Simulation summary

Crystal  Symmetry  Functional  Density of states N(E) averaged over approximately E_F ± 0.2 eV [states/eV per atom]
Pb2HfNbO6  Fm-3m  SCAN  0.447